DFT results

Ge7Si (space group P-4m2) (biaxially strained by -2.4% in the (001) plane) was studied in PBEsol, where its E(ε) − E(0) equals 11.20 meV/atom and its average in-plane stress (tensile positive) equals -3.443 GPa.
Within WC, InAl3P4 (space group Amm2) (+2% biaxial strain in the (100) plane, other dimensions held) is found to have an E(ε) − E(0) of 10.03 meV/atom and an average in-plane stress (tensile positive) of 3.503 GPa.
Within MACE-MPA-0 (machine-learned potential), HfZr2TiO8 (space group C222) (biaxially strained by +1.5% in the (010) plane) is found to have an E(ε) − E(0) of 4.518 meV/atom and an average in-plane stress (tensile positive) of 3.434 GPa.
CuVO3 (space group Im-3) (+0.8% biaxial strain in the (111) plane) was studied in MACE-MPA-0 (machine-learned potential) (remark: doubtful: the cells may differ in a second way, such as a distortion that only some of them made, so their differences needn't come from the stated change), where its E(ε) − E(0) equals -1.502 meV/atom and its average in-plane stress (tensile positive) equals 0.631 GPa.
Ta5Rh (space group Cmmm) (+3% uniaxial strain along [100], other dimensions held) was studied in r2SCAN, where its E(ε) − E(0) equals 13.79 meV/atom and its applied uniaxial stress (σ > 0 for tension) equals 8.321 GPa.
In3GaP3Sb (space group Cm) (under uniaxial strain of +3% in the [010] direction, other dimensions fixed) was studied in r2SCAN, where its E(ε) − E(0) equals 7.535 meV/atom and its applied uniaxial stress (σ > 0 for tension) equals 3.015 GPa.
LaZn2 (space group Imma) (biaxially strained by +0.75% in the (010) plane) was studied in PET-MAD-S 1.6 (machine-learned potential), where its E(ε) − E(0) equals 0.558 meV/atom and its average in-plane stress (tensile positive) equals 0.543 GPa.
Within PET-OMat-S (machine-learned potential), Sr2TaNO3 (space group Immm) (biaxially strained by -1.5% in the (001) plane) is found to have an E(ε) − E(0) of 6.590 meV/atom and an average in-plane stress (tensile positive) of -4.862 GPa.